DFT results

Calculations on a Ga atom (bonded to 4 O; to 5 O without the defect; 3.78 Å from the defect) at an O vacancy holding one H (charge -1; as H on metal; the missing O was bonded to 1 Ga and 2 Zn; nearest metals Ga at 1.8 Å, Zn at 2.1 Å, In at 2.5 Å, Zn at 3.0 Å and Zn at 3.4 Å) in amorphous InGaZnO4 with HSE06 on r²SCAN geometries (remark: such values missed their lab check; a learned potential made the glass; metals trap two of the electrons, and in HSE06 such forms are almost never as stable as charge +1; includes a lasting rearrangement of the glass) yield a ⁷¹Ga quadrupolar coupling constant C_Q of 17.4 MHz.
Calculations on a Ga atom (bonded to 4 O; 2.76 Å from the defect) at an O vacancy holding one H (charge -1; as H on metal; the missing O was bonded to 3 Ga; nearest metals Ga at 1.7 Å, Ga at 1.9 Å, Ga at 2.3 Å, Ga at 3.4 Å and Ga at 3.6 Å) in amorphous Ga₂O₃ with LAK on r²SCAN geometries (remark: such values missed their lab check; a learned potential made the glass; metals trap two of the electrons, and in HSE06 such forms are almost never as stable as charge +1) yield a ⁷¹Ga quadrupolar coupling constant C_Q of 20.6 MHz.
With HSE06 on r²SCAN geometries, we obtain for a Ga atom (bonded to 5 O at 1.86 to 2.11 Å) in a-In–Ga–Zn–O with cation ratio In:Ga:Zn = 1:3:2 (defect-free, quenched sample 3) (remark: such values missed their lab check; a learned potential made the glass; the sign means little, as η is near 1) a ⁷¹Ga quadrupolar coupling constant C_Q of -11.6 MHz.
Calculations on a Ga atom (bonded to 4 O at 1.80 to 1.88 Å) in a-In–Ga–Zn–O with cation ratio In:Ga:Zn = 2:2:1 (defect-free, quenched sample 3) with r²SCAN with semicore states (remark: such values missed their lab check; a learned potential made the glass) yield a ⁷¹Ga quadrupolar coupling constant C_Q of 17.2 MHz.